formula	space group	case	theory	remark	result
Sc$_{2}$MgO$_{4}$	Fd$\bar{3}$m	-	HSE06 hybrid DFT	-	theoretical E$_{gap}$ 5.74 eV
face-centered cubic Co	-	(110) face, 20.0 Å thick	DFT (PBE)	-	total magnetic moment per atom 1.68 μB/atom
ScAlN$_{2}$	P4/mmm	(110) face, 4.3 Å thick	SCAN	doubtful: it includes the strain energy of another functional's geometry	γ$_{surf}$ 1.25 J/m^2
CdAs2O6	P-31m	neutral As vacancy, 27-atom cell	PBEsol+D3(BJ)	-	theoretical maximum bandgap in the neighbourhood of the Fermi energy 1.213 eV; theoretical energy of the lowest unoccupied state relative to the highest occupied state 0.000 eV